First-principles data

[r2SCAN with semicore states] a-InGaZnO (In:Ga:Zn = 1:3:6), O atom (bonded to 1 Ga and 3 Zn at 1.86 to 2.08 Å), defect-free, quenched sample 6 (remark: such values missed their lab check; a learned potential made the glass): NQCC C_Q for ¹⁷O = -3.13 MHz
[r2SCAN-D4/SMD//B3LYP-D4] Si–N bond-breaking reaction between HF and SiF₃-NHSiH₃ (silicon nitride in the cluster approximation) under aqueous conditions, 4 further explicit waters, etchant at 1 mol/L, associative path (remark: this method missed its lab check; ωB97M-V's Si-N barriers are far below those from measured etch rates): maximum Gibbs energy rise from the reactants or any minimum to a later transition state at 25 °C = 41.3 kJ mol⁻¹, log10 k (Eyring, per bond, k in s⁻¹, 25 °C, 1 M etchant) = 5.6
[r2SCAN meta-GGA] YAG (yttrium aluminum garnet), silver substitutional on aluminum (AgAl), on the 16a site with 6 O neighbours at a mean 1.92 Å: nearest-neighbour distance dNN of Ag (neighbour: O), charge +2 = 2.00 Å, displacement of Ag from the lattice site in charge state +2 = 0.00 Å, nearest-neighbour distance dNN of Ag (neighbour: O), charge -2 = 2.31 Å, displacement of Ag from the lattice site in charge state -2 = 0.02 Å
[r2SCAN meta-GGA] a-In-Zn-O (cation ratio In:Zn = 1:2), O atom (bonded to 2 In and 1 Zn; 2.87 Å from the defect) at interstitial H (charge -1; as H on metal; nearest metals Zn at 1.6 Å, In at 1.8 Å, Zn at 2.3 Å, Zn at 3.3 Å and In at 3.4 Å) (remark: such values missed their lab check; a learned potential made the glass; usually not the lowest form at this charge): NQCC C_Q for ¹⁷O = 4.99 MHz, electric field gradient asymmetry parameter = 0.63
[RPBE//r2SCAN+rVV10] tungsten (110) surface with a half-monolayer (2×1) oxygen overlayer in threefold hollow sites, after adsorption of 3.5 fluorine atoms per square nanometer, 1.13 nm² cell (remark: r2SCAN+rVV10 missed its lab check on level shifts): φ = 5.19 eV, change in work function from the unmodified surface = 0.34 eV
[r2SCAN meta-GGA] 4H-silicon carbide, magnesium substitutional on silicon complexed with antisite carbon on the silicon sublattice (MgSi–CSi), 4H polytype, charge +1, Cs symmetry, local vibrational mode: the 3rd highest of 4, mostly of atoms other than the defect's C, in a phonon gap (remark: its lab check passed, but had no case like this; the ground state's spin is unsure): harmonic vibrational wavenumber = 679 1/cm, harmonic LVM frequency (defect carbon as ¹³C instead of ¹²C) = 678 1/cm
[r2SCAN meta-GGA] a-In-Ga-O (cation ratio In:Ga = 1:5), O atom (bonded to 3 Ga; 2.86 Å from the defect) at an O vacancy with one H 3.0 Å away (charge -1; as H on metal; the missing O was bonded to 3 Ga; the metals nearest to the vacant site are Ga at 1.4 Å, Ga at 1.7 Å, Ga at 2.2 Å, Ga at 3.5 Å and Ga at 3.5 Å) (remark: such values missed their lab check; a learned potential made the glass; metals trap two of the electrons, and in HSE06 such forms are almost never as stable as charge +1; includes a lasting rearrangement of the glass): NQCC C_Q for ¹⁷O = 4.85 MHz, electric field gradient asymmetry parameter = 0.51
[r2SCAN+rVV10] polar Pca2₁ HfO₂ containing Y on 12.5% of cation sites together with compensating O-site vacancies on 3.12% of O sites, (111) film at +2% biaxial strain, one quasi-random Hf28Y4O62 cell, uniform polarization reversal through the tetragonal structure: VTS per cation = 34.35 Å3, calculated band gap (at the transition state) = 4.40 eV
[r2SCAN+rVV10] H-covered Ge(110) with one adatom bound to each topmost Ge, etch step (*Ge)(*GeH)2Ge• + CH3Cl(g) → (*Ge)(*GeH)2GeCl + CH3(g) (the dangling bond taking Cl from CH3Cl), 1.36 nm² cell (remark: its k-points omit Γ, so the gap may be too wide): calculated HOMO–LUMO gap of the thin slab before the step, including surface states = 0.81 eV, calculated transition-state bandgap of the thin slab with surface states = 1.10 eV, calculated E_LUMO − E_HOMO of the reacted thin slab (surface states counted, any gas product removed) = 2.13 eV
[DD-PBE0] F dopant at the O site of amorphous In-Zn-O with cation ratio In:Zn = 1:3, at an O site originally bonded to Zn at 1.95 Å, Zn at 2.00 Å, Zn at 2.03 Å, In at 2.05 Å (remark: a learned potential made the glass; not checked against measurements; one site in one model; includes a lasting rearrangement of the glass): Fermi level, counted upwards from the conduction band minimum, at which the ion takes two electrons and parts into a neutral O vacancy and a distant ion (charge +1) = 0.27 eV
[ωB97M-V/C-PCM//B3LYP-D4] aqueous cleavage of the Si-C bond of Si(OH)F2-CH2SiH3 (a cluster model of SiC or SiCO) by water (helped by ethylenediamine), 3 further explicit waters, etchant at 1 mol/L, an alternative to the lowest path found, associative path (remark: this method missed its lab check): maximum Gibbs energy rise from the reactants or any minimum to a later transition state at 25 °C = 141.0 kJ mol⁻¹
[HSE06 hybrid DFT] wurtzite aluminum nitride, sulfur substitutional on nitrogen complexed with a boron substitutional on aluminum (SN–BAl), charge 0, spin 1/2, about Cs symmetry (remark: this charge is never the stable one): total spin population on the Al atoms = 0.27 electrons, total spin population on the B atoms = 0.47 electrons, total spin population on the N atoms = 0.24 electrons, total spin population on the S atoms = 0.01 electrons
[r2SCAN on HSE06 geometries] wurtzite gallium(III) nitride (P6₃mc, no. 186), native nitrogen interstitial complexed with a scandium substitutional on gallium (Nᵢ–Sc_Ga), charge +2, spin 1/2, about Cs symmetry, nucleus: Ga with 4 N at 1.91 to 2.01 Å, 4.54 Å from the atom with the most spin, mean of 2 alike: spin-up minus spin-down electron count in the atom's Voronoi cell = 0.002 electrons
[r2SCAN meta-GGA] a-In-Ga-O (cation ratio In:Ga = 2:1), O atom (bonded to 1 In and 3 Ga; 2.74 Å from the defect) at an O vacancy holding one H (charge +1; as H on metal; the missing O was bonded to 1 In and 2 Ga; nearest metals Ga at 1.9 Å, Ga at 2.5 Å, In at 2.6 Å, In at 2.9 Å and Ga at 3.6 Å) (remark: such values missed their lab check; a learned potential made the glass): NQCC C_Q for ¹⁷O = 1.97 MHz, electric field gradient asymmetry parameter = 0.34
[binary-encounter-Bethe (BEB) theory on G0W0 levels//ωB97X-D3(BJ)] gaseous EtCHO, name: propanal (remark: not checked against measurements): electron-impact ionization rate constant (Maxwellian EEDF, Te = 2 eV) = 1.2e-16 m³/s, electron-impact ionization rate constant (Maxwellian EEDF, Te = 3 eV) = 1.2e-15 m³/s, electron-impact ionization rate constant (Maxwellian EEDF, Te = 5 eV) = 9.3e-15 m³/s, electron-impact ionization rate constant (Maxwellian EEDF, Te = 10 eV) = 5.6e-14 m³/s
[r2SCAN molecular dynamics] amorphous HfO₂ with 6.7 OH per 100 Å², then with 3.3 OH per 100 Å² replaced by Cl, recoil ejection of HfCl2 from the surface, kick along the outward normal to the group HfCl2 as a whole with ligands that it shared with its neighbours, which has 5 Hf-O and 2 Cl-Hf bonds to the surface and whose Hf lies 3.39 Å below the highest atom, 1.19 nm² cell at 0 K, one trajectory after a recoil of 19.18 eV, the departing fragment being the kicked atoms with any ligands that hung on them, less any that have broken away (remark: may be off, as the trajectory didn't conserve energy well; a learned potential made the glass): m_sph of the departing fragment at t = 142.3 fs = 0.00 μB, m_sph of the departing fragment at t = 184.3 fs = 0.00 μB, m_sph of the departing fragment at t = 246.81 fs = 0.00 μB, m_sph of the departing fragment at t = 370.31 fs = 0.00 μB, m_sph of the departing fragment at t = 503.22 fs = 0.00 μB